CH2OH on the (321) surface of molybdenum precovered with 6.3 bromine atoms per nm², lateral cell area: 1.11 nm² by rev-vdW-DF2 (remark: this method missed its lab check on clean surfaces; the layer rearranges into a higher form than its reference, and a lower one may exist) => formation energy referenced to gas-phase CH4, H2O and H2 1.14 eV, coverage-induced change in adsorption energy from the clean surface (positive if weaker) 0.84 eV
amorphous In-Ga-Zn oxide (In:Ga:Zn = 1:2:1), Ga atom (bonded to 6 O; 3.78 Å from the defect) at interstitial H (charge -1; as H on metal; nearest metals Zn at 1.6 Å, Zn at 1.8 Å, Zn at 2.9 Å, In at 3.3 Å and Ga at 3.5 Å) by DFT (r2SCAN) (remark: such values missed their lab check; a learned potential made the glass; usually not the lowest form at this charge; includes a lasting rearrangement of the glass) => nuclear quadrupole coupling constant C_Q of ⁷¹Ga -8.9 MHz, asymmetry parameter η of the electric field gradient tensor 0.63
gas-phase protolysis Pt(MeCp)(CH3)2(OH) + H2O → Pt(MeCp)(CH3)(OH)2 + CH4 by r²SCAN-D4//ωB97X-D3(BJ) (remark: the same calculation in ωB97M-V missed its lab check on activation energies) => enthalpy of the singlet transition state relative to the separated reactants at 298 K 137.6 kJ/mol
Si on Hf's site near the interface of Hf0.5Zr0.5O2/SiO2 on Si(001), 0.9 Å into the amorphous Hf0.5Zr0.5O2 from interface 2, the first interface of SiO2 with Hf0.5Zr0.5O2, at a site bonded to 6 O, Fermi level at the VBM of Si, against Si and hcp Hf by DFT (r2SCAN) (remark: one site in one model; not converged with the cell's size; not checked against measurements) => formation energy for a defect charge of 0 2.44 eV
SiHI2 adsorbed on Si-terminated tetragonal MoSi2(112) precovered with 3.6 (Cp) per nm², 1.65 nm² cell by RPBE//rev-vdW-DF2 (remark: the same calculation in rev-vdW-DF2 missed its lab check on clean surfaces; the layer rearranges into a higher form than its reference, and a lower one may exist; the search may have missed a lower arrangement of the layer) => formation energy referenced to gas-phase HI, SiH4 and H2 0.24 eV
3C-GaP, Nb-for-Ga substitution (Nb_Ga), minimum-energy configuration at every charge state by hybrid DFT (HSE06) (remark: not checked against measurements) => lowest principal value of the defect elastic dipole, q = +1, Fermi energy at the valence-band maximum (expansion positive) 4.0 eV, intermediate principal component of the defect elastic dipole in charge state +1, Fermi energy at the valence-band maximum, positive for a defect that expands the host 4.0 eV, largest principal elastic dipole component, q = +1, Fermi level referenced to and set at the VBM (positive sign for lattice dilation) 5.9 eV
amorphous InGaO_x (In/Ga = 1/2), O atom (bonded to 1 In and 2 Ga; 3.50 Å from the defect) at an O vacancy (charge +2; the missing O was bonded to 3 Ga; nearest metals Ga at 2.1 Å, Ga at 2.4 Å, Ga at 2.5 Å, In at 3.2 Å and Ga at 3.3 Å) by DFT (r2SCAN) (remark: such values missed their lab check; a learned potential made the glass) => oxygen-17 quadrupolar coupling C_Q 6.54 MHz, asymmetry parameter η of the electric field gradient tensor 0.57
oxidative addition reaction CoH(PF3)3 + H2 → CoH3(PF3)3 in the gas phase by r²SCAN-D4//ωB97X-D3(BJ) (remark: the same calculation in ωB97M-V missed its lab check on transition metals' reaction enthalpies) => ΔH of reaction at 298 K -94.1 kJ/mol
Al3Ta (I4/mmm), complex formed by O in an interstitial position and a vacant Ta site (O_i–Va_Ta), TiAl3 prototype, Pearson symbol tI8 by DFT (r2SCAN) (remark: not checked against measurements) => defect formation energy relative to the lowest-energy O site at the Al-rich limit where a native defect becomes spontaneous 0.00 eV, defect formation energy relative to the lowest-energy O site at the Ta-rich limit where a native defect becomes spontaneous 0.43 eV, E_f − E_f,min for O sites at mid-range chemical potentials 0.00 eV
ZnSe (F-43m) at 6.25% Al occupancy of the Zn site (1.4×10²¹ Al atoms per cm³), neutral dopants in a periodic supercell, undoped r2SCAN lattice parameters, without SOC by DFT (r2SCAN) (remark: not checked against measurements; the sampled k-points may miss some valleys) => Fermi level position with respect to the conduction band edge (E_F − E_c) 1.323 eV
gas-phase reaction Al(N(CH3)2)2(CH3) → AlH(N(CH3)2)(CH3) + CH3NCH2 by transition-state theory on r²SCAN-D4//PBE0-D3(BJ) with Lindemann falloff (remark: the same calculation in ωB97M-V missed its lab check on main-group rates; the saddle lies below the separated products) => log₁₀ of the unimolecular rate constant k_uni (s⁻¹) at 300 °C in 100 Pa of N2 -1.3
bare θ-TaN(0001), ending in Ta, surface Ta atom (bonded to 3 N, and to Mo and Cl of the adsorbate; level with the adsorbate-free surface's top heavy atom) beside reacted MoO2Cl2 (split into ClMo (on Ta), 2 × O (on Ta) and Cl (on Ta)), surface coverage 1.12 nm⁻² by RPBE ΔSCF on r²SCAN+rVV10 geometries (remark: its lab check passed, but had no case like this; the surface is metastable, as it has a lower form; other products may be lower) => Ta 4f7/2 chemical shift referenced to the substrate's own Ta 4f7/2 line -0.92 eV
polar orthorhombic HfO2 (Pca2_1), complex formed by an Y-for-Hf substitution and an Y-for-Hf substitution (Y_Hf–Y_Hf), charge -1, spin 1/2, about C1 symmetry, nucleus: Hf with 7 O at 2.05 to 2.21 Å, 2.12 Å from the atom with the most spin by DD-PBE0 on HSE06 geometries (remark: this charge is never the stable one; the electron may be partly the host's own) => Voronoi spin population of the atom -0.011 electrons
antiferrodistortive SrTiO3, Cu-for-Ti substitution (Cu_Ti), total magnetic moment 0 μB for q = +1 and 1 μB for q = 0 by hybrid DFT (HSE06) (remark: depends on the cell's size; may include a distortion of the host itself) => ΔQ in the one-dimensional configuration coordinate diagram (+1/0) 3.23 amu^½ Å, largest shift in atomic position between the relaxed +1 and 0 charge states 0.16 Å
amorphous In-Ga-Zn oxide (In:Ga:Zn = 2:1:3), O atom (bonded to 3 In and 1 Zn; 3.11 Å from the defect) at an O vacancy (charge +2; the missing O was bonded to 2 In and 1 Zn; nearest metals Zn at 2.1 Å, In at 2.4 Å, In at 2.8 Å, Zn at 3.1 Å and Zn at 3.1 Å) by DFT (r2SCAN) (remark: such values missed their lab check; a learned potential made the glass; includes a lasting rearrangement of the glass) => oxygen-17 quadrupolar coupling C_Q 2.10 MHz, asymmetry parameter η of the electric field gradient tensor 0.26
reaction Al(CH3CH(CH2)CH3)I* → Al(CH3CH(CH2)CH3)* + I* on Al/Cu-terminated θ-CuAl2(101) by RPBE//rev-vdW-DF2 => barrier height from the adsorbed reactant to the transition state 0.30 eV